1. monoclinic Mg2TaPt3Sb3 (Cc): r2SCAN shear modulus of elasticity 54.9 GPa, Young's modulus (Y) 143 GPa, lateral contraction ratio ν 0.30, ρ 10.5 g/cm^3, B 122 GPa, universal anisotropy index A^U 0.18
2. Sc3Rh2Ge3 (Cmcm): r2SCAN avg. Bader charge (Sc) 1.58 e, avg. Bader charge (Rh) -1.14 e, avg. Bader charge (Ge) -0.82 e
3. tetragonal Ti4Mn3Co (P4/mmm): r2SCAN absorption cross section per unit volume of a small sphere in water from 400 to 700 nm 9.2 μm²/μm³, absorption cross section per unit volume of a small sphere in water from 700 to 1350 nm 4.4 μm²/μm³
4. cubic SrAu2Bi (Fm-3m): r2SCAN+rVV10 unscreened Drude ħω_p 6.06 eV, position of the lowest plasmon resonance 7.83 eV, Q_LSP (−ε′/ε″) at 633 nm 1.0, solar absorptivity of the opaque material 32 %, visible light transmission (VLT) through a 10 nm film 39 %, average interband dielectric loss factor ε″ over the 800–2500 nm band 31
5. orthorhombic Mg6Pt2Au (Immm): r2SCAN Fermi-level density of states g(EF) in the presence of SOC 0.31 per eV per atom
6. MgRhIn4 (I4/mcm): r2SCAN mean atomic volume 21.6 Å3/atom
7. orthorhombic MgZr2In5 (Pbam): r2SCAN interband contribution to ε2 at 0.5 eV 70, interband contribution to ε2 at 0.75 eV 32, interband contribution to ε2 at 1 eV 21, interband contribution to ε2 at 1.25 eV 16, interband contribution to ε2 at 1.5 eV 16, interband contribution to ε2 at 2 eV 24
8. monoclinic Sr2CePuO6 (P21/c): r2SCAN+U mean atomic volume 15.8 Å3/atom
9. monoclinic Cs(NH3)2Cl (C2/c): HSE06 calculated minimum direct energy gap 5.91 eV, calculated band-gap energy (incl. SOC) 5.90 eV
10. rhombohedral Sr3MgPd8 (R3m): r2SCAN width of the hyperbolic region 0.00 eV, average interband dielectric loss factor ε″ over the 800–2500 nm band 33
11. U2Mo3Si4 (P21/c): r2SCAN Drude plasma frequency 1.80 eV, RMS Fermi velocity 1.82 ×10⁵ m/s, electrical resistivity times electron MFP 30.3 ×10⁻¹⁶ Ω m², ħω_p,min 1.70 eV, maximum plasma frequency 1.93 eV, ρλ product along the best axis 28.6 ×10⁻¹⁶ Ω m²
12. monoclinic Ca2ZnPN (P21/m): r2SCAN Zn 3d orbital occupancy per atom 9.9, centre of gravity of the occupied Zn 3d states with respect to the top of the valence band -7.32 eV, P 3p orbital occupancy per atom 4.8, centre of gravity of the occupied P 3p states with respect to the top of the valence band -2.48 eV, N 2p orbital occupancy per atom 4.9, centre of gravity of the occupied N 2p states with respect to the top of the valence band -2.09 eV